DFT results

## clean Ru(0001) vs. amorphous HfO$_2$ with 6.7 OH/nm², initial uptake of tetrakis(dimethylamido)hafnium after the inhibitor diethyl sulfide (100 Pa; a full layer wherever it stays), precursor at 10 Pa
transition-state theory on r²SCAN+rVV10 (no better than guessing on published processes) results
remark: this method missed its lab check on sticking probabilities; first steps on ideal surfaces, not a film's selectivity; one patch of a glass that a learned potential made; this approach missed its lab check on selectivity; uptake on Ru(0001) is rough
log10(R_Ru(0001)/R_HfO$_2$) for uptake at 150 °C: -12.0
log10(R_Ru(0001)/R_HfO$_2$) for uptake at 250 °C: -11.7
log10(R_Ru(0001)/R_HfO$_2$) for uptake at 350 °C: -11.5